Task: estimate the r2SCAN+rVV10 result for a free-standing ZrO2 slab (parent phase: polar orthorhombic Pca21, orientation: (100), cation layers: 6) (polar c axis, 1 O adsorbed as peroxide per 26 Å² cell on each surface) (remark: not checked against measurements; it may have no barrier to the lower form; only metastable).
Answer: mean QTAIM charge of the cations in cation plane 1 from the surface (top and bottom averaged) 2.62 e, mean QTAIM charge of the cations in cation plane 2 from the surface (top and bottom averaged) 2.68 e and mean QTAIM charge of the cations in cation plane 3 from the surface (top and bottom averaged) 2.68 e

Task: estimate the r2SCAN+rVV10 result for a free-standing Hf0.5Zr0.5O2 slab (parent phase: polar orthorhombic Pca21, orientation: (111), cation layers: 2) (polarization along the c axis, alternating Hf/Zr layers, coverage of 4 H2O per 45 Å² on each surface) (remark: not checked against measurements).
Answer: avg. cation Bader charge, cation layer no. 1 from positive polar face 2.67 e and avg. cation Bader charge, cation layer no. 2 from positive polar face 2.68 e

Q: What does r2SCAN+rVV10 give for a substrate-free HfO2 film 6 cation layers thick, cut parallel to the (101) plane of the tetragonal P42/nmc crystal (planes indexed using lattice constants 3.6, 3.6, 5.2 Å, after adsorption of 2 H2O on each face of the 45 Å² cell) (remark: not checked against measurements; sensitive to the arrangement of H)?
A: The average cation Bader charge in cation layer 1 (counted from the surface with the higher vacuum level) is 2.66 e, the average cation Bader charge in cation layer 2 (counted from the surface with the higher vacuum level) is 2.67 e, the average cation Bader charge in cation layer 3 (counted from the surface with the higher vacuum level) is 2.67 e, the average cation Bader charge in cation layer 4 (counted from the surface with the higher vacuum level) is 2.67 e, the average cation Bader charge in cation layer 5 (counted from the surface with the higher vacuum level) is 2.67 e and the average cation Bader charge in cation layer 6 (counted from the surface with the higher vacuum level) is 2.66 e.